DFT results

amorphous oxide with a metal composition of In:Ga:Zn = 2:3:1, O atom (bonded to 1 In and 2 Ga; 2.82 Å from the defect) at an O vacancy with one H 3.4 Å away (charge -1; as H on metal; the missing O was bonded to 2 In, 1 Ga and 1 Zn; the metals nearest to the vacant site are In at 1.5 Å, In at 1.8 Å, In at 2.6 Å, In at 2.8 Å and Ga at 3.4 Å) by r2SCAN meta-GGA (remark: such values missed their lab check; a learned potential made the glass; metals trap two of the electrons, and in HSE06 such forms are almost never as stable as charge +1) => quadrupole coupling C_Q of ¹⁷O 4.79 MHz, field-gradient asymmetry η 0.36
amorphous In-Ga-Zn oxide (In:Ga:Zn = 1:4:1), O atom (bonded to 1 In, 2 Ga and 1 Zn; 2.75 Å from the defect) at an O vacancy holding two H (charge +2; as one H on metal and a hydroxyl; the missing O was bonded to 3 Ga and 1 Zn; nearest metals Ga at 1.8 Å, Ga at 2.0 Å, Ga at 2.4 Å, Zn at 2.7 Å and Ga at 3.5 Å) by LAK on r²SCAN geometries (remark: such values missed their lab check; a learned potential made the glass) => quadrupole coupling C_Q of ¹⁷O -2.55 MHz
amorphous InGaO_x (In/Ga = 1/2), O atom (bonded to 1 In and 2 Ga; 3.27 Å from the defect) at an O vacancy holding two H (charge 0; as two H on metals; the missing O was bonded to 3 Ga; nearest metals Ga at 1.9 Å, Ga at 2.3 Å, Ga at 2.4 Å, Ga at 2.9 Å and Ga at 3.0 Å) by r2SCAN meta-GGA (remark: such values missed their lab check; a learned potential made the glass) => quadrupole coupling C_Q of ¹⁷O -5.03 MHz, field-gradient asymmetry η 0.66
amorphous oxide with a metal composition of In:Ga:Zn = 4:1:1, O atom (bonded to 3 In; 3.03 Å from the defect) at an O vacancy (charge 0; the missing O was bonded to 4 In; nearest metals In at 1.9 Å, In at 2.2 Å, In at 2.3 Å, In at 2.7 Å and In at 3.9 Å) by r2SCAN meta-GGA (remark: such values missed their lab check; a learned potential made the glass) => quadrupole coupling C_Q of ¹⁷O 5.27 MHz, field-gradient asymmetry η 0.56
amorphous InZnO_x (In/Zn = 2/1), O atom (bonded to 4 In; 3.06 Å from the defect) at interstitial H (charge -1; as a hydroxyl; nearest metals In at 2.4 Å, In at 2.7 Å, In at 2.7 Å, In at 3.3 Å and In at 3.4 Å) by LAK on r²SCAN geometries (remark: such values missed their lab check; a learned potential made the glass; it may ionize in a larger cell; metals trap two of the electrons, and in HSE06 such forms are almost never as stable as charge +1) => quadrupole coupling C_Q of ¹⁷O 0.63 MHz
amorphous InZnO_x (In/Zn = 1/2), O atom (bonded to 4 In; 2.73 Å from the defect) at an O vacancy holding one H (charge -1; as H on metal; the missing O was bonded to 2 In and 2 Zn; nearest metals Zn at 1.9 Å, In at 2.1 Å, Zn at 2.4 Å, In at 2.5 Å and Zn at 2.9 Å) by r2SCAN meta-GGA (remark: such values missed their lab check; a learned potential made the glass; it may ionize in a larger cell; metals trap two of the electrons, and in HSE06 such forms are almost never as stable as charge +1; includes a lasting rearrangement of the glass) => quadrupole coupling C_Q of ¹⁷O 1.00 MHz, field-gradient asymmetry η 0.84
amorphous oxide with a metal composition of In:Ga:Zn = 2:1:3, O atom (bonded to 1 In, 1 Ga and 2 Zn; 3.62 Å from the defect) at an O vacancy holding one H (charge -1; as H on metal; the missing O was bonded to 1 In and 3 Zn; nearest metals In at 1.6 Å, Zn at 2.0 Å, Zn at 2.0 Å, Zn at 2.2 Å and Zn at 3.1 Å) by r2SCAN meta-GGA (remark: such values missed their lab check; a learned potential made the glass; it may ionize in a larger cell; metals trap two of the electrons, and in HSE06 such forms are almost never as stable as charge +1) => quadrupole coupling C_Q of ¹⁷O 4.25 MHz, field-gradient asymmetry η 0.44
amorphous oxide with a metal composition of In:Ga:Zn = 5:1:6, O atom (bonded to 3 In; 3.56 Å from the defect) at interstitial H (charge -1; as H on metal; nearest metals Zn at 1.6 Å, In at 2.0 Å, In at 3.3 Å, In at 3.3 Å and Zn at 3.4 Å) by LAK on r²SCAN geometries (remark: such values missed their lab check; a learned potential made the glass; usually not the lowest form at this charge) => quadrupole coupling C_Q of ¹⁷O 4.44 MHz
amorphous In-Ga oxide (In:Ga = 1:5), O atom (bonded to 2 In and 1 Ga; to 2 In and 2 Ga without the defect; 2.42 Å from the defect) at an O vacancy holding two H (charge +2; as one H on metal and a hydroxyl; the missing O was bonded to 3 Ga; nearest metals Ga at 1.9 Å, Ga at 2.2 Å, Ga at 2.3 Å, In at 3.5 Å and Ga at 3.7 Å) by HSE06 on r²SCAN geometries (remark: such values missed their lab check; a learned potential made the glass) => quadrupole coupling C_Q of ¹⁷O -5.58 MHz
amorphous InZnO_x (In/Zn = 1/1), O atom (bonded to 3 In and 1 Zn; to 2 In and 2 Zn without the defect; 2.01 Å from the defect) at an O vacancy with one H 4.1 Å away (charge -1; as H on metal; the missing O was bonded to 2 In and 2 Zn; the metals nearest to the vacant site are Zn at 1.6 Å, In at 1.8 Å, In at 2.5 Å, In at 3.1 Å and Zn at 3.3 Å) by HSE06 on r²SCAN geometries (remark: such values missed their lab check; a learned potential made the glass; metals trap two of the electrons, and in HSE06 such forms are almost never as stable as charge +1) => quadrupole coupling C_Q of ¹⁷O -0.88 MHz
amorphous oxide with a metal composition of In:Ga:Zn = 3:2:1, O atom (bonded to 3 In; 1.57 Å from the defect) at interstitial H (charge -1; as a hydroxyl; nearest metals Ga at 2.3 Å, In at 2.5 Å, Ga at 2.5 Å, In at 2.6 Å and In at 2.9 Å) by r2SCAN meta-GGA (remark: such values missed their lab check; a learned potential made the glass; metals trap two of the electrons, and in HSE06 such forms are almost never as stable as charge +1; includes a lasting rearrangement of the glass) => quadrupole coupling C_Q of ¹⁷O 3.85 MHz, field-gradient asymmetry η 0.46
amorphous In-Zn oxide (In:Zn = 1:3), O atom (bonded to 4 Zn; 2.81 Å from the defect) at an O vacancy holding two H (charge +2; as one H on metal and a hydroxyl; the missing O was bonded to 4 Zn; nearest metals Zn at 1.9 Å, Zn at 1.9 Å, Zn at 2.1 Å, Zn at 3.2 Å and Zn at 3.4 Å) by HSE06 on r²SCAN geometries (remark: such values missed their lab check; a learned potential made the glass) => quadrupole coupling C_Q of ¹⁷O -2.80 MHz
amorphous GaZnO_x (Ga/Zn = 5/1), O atom (bonded to 3 Ga at 1.85 to 2.05 Å), defect-free, melt-quenched sample 7 by r²SCAN with semicore states (remark: such values missed their lab check; a learned potential made the glass) => quadrupole coupling C_Q of ¹⁷O 5.89 MHz
amorphous GaZnO_x (Ga/Zn = 1/2), O atom (bonded to 1 Ga and 2 Zn; 3.92 Å from the defect) at an O vacancy (charge 0; the missing O was bonded to 1 Ga and 3 Zn; nearest metals Zn at 1.6 Å, Zn at 1.7 Å, Ga at 1.8 Å, Zn at 2.3 Å and Zn at 3.5 Å) by HSE06 on r²SCAN geometries (remark: such values missed their lab check; a learned potential made the glass) => quadrupole coupling C_Q of ¹⁷O 4.83 MHz
amorphous oxide with a metal composition of In:Ga:Zn = 1:2:1, O atom (bonded to 2 In and 2 Zn; 3.00 Å from the defect) at interstitial H (charge -1; as H on metal; nearest metals In at 1.7 Å, Ga at 1.8 Å, Ga at 2.5 Å, Zn at 3.1 Å and Ga at 3.4 Å) by LAK on r²SCAN geometries (remark: such values missed their lab check; a learned potential made the glass; usually not the lowest form at this charge; includes a lasting rearrangement of the glass) => quadrupole coupling C_Q of ¹⁷O -1.91 MHz
amorphous Ga-Zn oxide (Ga:Zn = 2:1), O atom (bonded to 2 Ga and 1 Zn; 2.20 Å from the defect) at an O vacancy (charge 0; the missing O was bonded to 2 Ga and 1 Zn; nearest metals Ga at 1.6 Å, Zn at 1.8 Å, Ga at 2.3 Å, Ga at 2.5 Å and Zn at 3.4 Å) by r2SCAN meta-GGA (remark: such values missed their lab check; a learned potential made the glass) => quadrupole coupling C_Q of ¹⁷O 4.35 MHz, field-gradient asymmetry η 0.54
amorphous InZnO_x (In/Zn = 5/1), O atom (bonded to 3 In and 1 Zn; 2.29 Å from the defect) at an O vacancy holding one H (charge -1; as H on metal; the missing O was bonded to 4 In; nearest metals In at 1.7 Å, In at 2.4 Å, In at 2.4 Å, In at 2.8 Å and Zn at 3.4 Å) by LAK on r²SCAN geometries (remark: such values missed their lab check; a learned potential made the glass; metals trap two of the electrons, and in HSE06 such forms are almost never as stable as charge +1) => quadrupole coupling C_Q of ¹⁷O 3.03 MHz
amorphous In-Ga-Zn oxide (In:Ga:Zn = 2:1:1), O atom (bonded to 3 In and 1 Zn at 2.05 to 2.23 Å), defect-free, quenched sample 8 by r²SCAN with semicore states (remark: such values missed their lab check; a learned potential made the glass) => quadrupole coupling C_Q of ¹⁷O -2.06 MHz
amorphous InGaO_x (In/Ga = 3/1), O atom (bonded to 4 In at 2.09 to 2.29 Å), defect-free, melt-quenched sample 5 by r²SCAN with semicore states (remark: such values missed their lab check; a learned potential made the glass) => quadrupole coupling C_Q of ¹⁷O -1.45 MHz
amorphous oxide with a metal composition of In:Ga:Zn = 2:1:2, O atom (bonded to 1 In and 2 Ga; 3.01 Å from the defect) at interstitial H (charge -1; as a hydroxyl; nearest metals Zn at 2.3 Å, Zn at 2.4 Å, In at 2.4 Å, Zn at 2.5 Å and Ga at 3.3 Å) by LAK on r²SCAN geometries (remark: such values missed their lab check; a learned potential made the glass; it may ionize in a larger cell; metals trap two of the electrons, and in HSE06 such forms are almost never as stable as charge +1) => quadrupole coupling C_Q of ¹⁷O 4.98 MHz
amorphous oxide with a metal composition of In:Ga:Zn = 3:1:2, O atom (bonded to 3 In and 1 Zn; 3.29 Å from the defect) at an O vacancy with one H 2.8 Å away (charge -1; as H on metal; the missing O was bonded to 2 In, 1 Ga and 1 Zn; the metals nearest to the vacant site are In at 1.5 Å, In at 2.1 Å, Zn at 2.2 Å, Ga at 2.2 Å and Ga at 3.4 Å) by HSE06 on r²SCAN geometries (remark: such values missed their lab check; a learned potential made the glass; metals trap two of the electrons, and in HSE06 such forms are almost never as stable as charge +1) => quadrupole coupling C_Q of ¹⁷O 3.06 MHz
amorphous InGaO_x (In/Ga = 2/1), O atom (bonded to 3 In at 2.09 to 2.22 Å), defect-free, melt-quenched sample 8 by LAK on r²SCAN geometries (remark: such values missed their lab check; a learned potential made the glass) => quadrupole coupling C_Q of ¹⁷O 5.57 MHz
a-InGaZnO4 obtained at a quenching rate of 270 K ps⁻¹, O atom (bonded to 1 In, 2 Ga and 1 Zn; 2.53 Å from the defect) at an O vacancy with one H 4.0 Å away (charge +1; as H on metal; the missing O was bonded to 1 In and 2 Zn; the metals nearest to the vacant site are Zn at 1.8 Å, In at 2.2 Å, Zn at 2.3 Å, In at 2.8 Å and Ga at 3.1 Å) by r2SCAN meta-GGA (remark: such values missed their lab check; a learned potential made the glass; includes a lasting rearrangement of the glass) => quadrupole coupling C_Q of ¹⁷O 1.76 MHz, field-gradient asymmetry η 0.09
amorphous oxide with a metal composition of In:Ga:Zn = 1:3:6, O atom (bonded to 2 Ga and 2 Zn; 3.07 Å from the defect) at an O vacancy holding one H (charge -1; as H on metal; the missing O was bonded to 2 Ga and 1 Zn; nearest metals Ga at 1.7 Å, Zn at 1.9 Å, Ga at 2.5 Å, Zn at 3.2 Å and Ga at 3.3 Å) by HSE06 on r²SCAN geometries (remark: such values missed their lab check; a learned potential made the glass; it may ionize in a larger cell; metals trap two of the electrons, and in HSE06 such forms are almost never as stable as charge +1) => quadrupole coupling C_Q of ¹⁷O 2.75 MHz